Formula	Symmetry	Theory	Debye temperature Θ_D from the average sound velocity [K]
Na2LiTaO4	Cm	SevenNet-l3i5 (machine-learned potential)	320.5
trigonal SrAg2S2 (strontium silver sulfide)	P-3m1	PBEsol	260.9
Cd7S6Se	R3m	PBEsol	213.1
trigonal LiTlS (lithium thallium sulfide)	P3m1	PBEsol	132.5
cubic MgSc2Zn intermetallic	Fm-3m	PBEsol	391.0
Hf4Nb4MgIn	Cmmm	PBEsol	268.1
tetragonal Mo2WAl intermetallic	P4/mmm	r²SCAN	378.3
tetragonal Cs2SrH4 (cesium strontium hydride)	I4/mmm	PBEsol	196.0
tetragonal AgCuAl2Te4 (silver copper aluminum telluride)	I-42m	PBEsol	213.9
tetragonal Ti2Au intermetallic	I4/mmm	PBEsol	313.2
monoclinic KCu3O2 (potassium copper oxide)	P2	PBEsol	206.2
tetragonal V2NiCu intermetallic	P4/mmm	PBEsol	440.6
orthorhombic In5P3As2	Imm2	GFN1-xTB (tight binding)	226.5
Y2SnTe4	C2/m	LDA	184.4
orthorhombic SrInGaSe4 (strontium indium gallium selenide)	I222	MACE-MPA-0 (machine-learned potential)	194.8
monoclinic W2Nb2CN3	Pm	PBEsol	676.5
tetragonal TaCuZn2 intermetallic	P4/mmm	HSE06	342.1
rhombohedral Zn2In2O5 (zinc indium oxide)	R3m	PBEsol	383.0
Ti2TaSb	P4/mmm	PBEsol	372.0
orthorhombic Ru4Al3Si (ruthenium aluminum silicide)	Pmmm	HSE06	567.2
TiSnS3Se	C2/m	PBEsol	267.5
monoclinic BiSbO4	Cm	PBEsol	305.8
TiCrSi3C5	P3m1	HSE06	786.2
Ti2C	R-3m	PBEsol	590.0
tetragonal MoWAl intermetallic	I4mm	PBEsol	398.1
tetragonal Pd2PtSn intermetallic	P4/mmm	PBEsol	302.6
monoclinic Tl2CsRbBrCl3	Pm	PBEsol	125.5
tetragonal Hf3Zn intermetallic	P4/mmm	PBEsol	250.4
orthorhombic ScVO4 (scandium vanadium oxide)	Cmcm	PET-OMAD-S+D3(BJ) (machine-learned potential)	535.5
monoclinic HgAgPTe4	Pc	PBEsol	162.8
Mg2PbSiP4	I-4	PBEsol	315.3
orthorhombic ScZr4Al intermetallic	Cmmm	PBEsol	275.6